Computed values

According to r2SCAN meta-GGA, trigonal Fe5TiO9 in P3c1, no. 158 has a net spin moment of 0.00 μB/atom. At the HSE06 hybrid DFT level, CdSe in P42/mnm shows a net spin moment of 0.00 μB/atom. According to r2SCAN meta-GGA, tetragonal CdZnSiSe4 in I-4, no. 82 has a net spin moment of 0.00 μB/atom. According to r2SCAN+rVV10, cubic PbPtS in P2_13, no. 198 has a net spin moment of 0.00 μB/atom. At the HSE06 hybrid DFT level, trigonal mercury(II) sulfide (HgS) in P3_121, no. 152 shows a net spin moment of 0.00 μB/atom. According to r2SCAN+D4, triclinic C16H20B2N2 in P-1, no. 2 has a net spin moment of 0.00 μB/atom. At the r2SCAN meta-GGA level, cubic silver antimony ditelluride (AgSbTe2) in Fd-3m, no. 227 shows a net spin moment of 0.00 μB/atom. According to r2SCAN meta-GGA, cubic Ba2OsH6 in Fm-3m, no. 225 has a net spin moment of 0.00 μB/atom. At the r2SCAN meta-GGA level, orthorhombic InMo3Se6 in Amm2, no. 38 (remark: the magnetic order is undecided) shows a net spin moment of 0.03 μB/atom. At the r2SCAN meta-GGA level, Pd4ZnAl3 in P4/mmm shows a net spin moment of 0.00 μB/atom. At the r2SCAN+rVV10 level, TiNb5SnTe in Pmm2 shows a net spin moment of 0.00 μB/atom. According to r2SCAN meta-GGA, monoclinic Pb2DyTaO6 in P2_1/c, no. 14 (remark: 4f moments left out) has a net spin moment of 0.00 μB/atom. At the r2SCAN meta-GGA level, CaZn10In in I41/amd shows a net spin moment of 0.00 μB/atom. According to r2SCAN+rVV10, orthorhombic Rb4Li6Mg5H7F13 in Pmmm, no. 47 has a net spin moment of 0.00 μB/atom. According to r2SCAN meta-GGA, cinnabar-type mercury(II) selenide has a net spin moment of 0.00 μB/atom. According to r2SCAN meta-GGA, orthorhombic BaInBrF in Cmcm, no. 63 has a net spin moment of 0.00 μB/atom.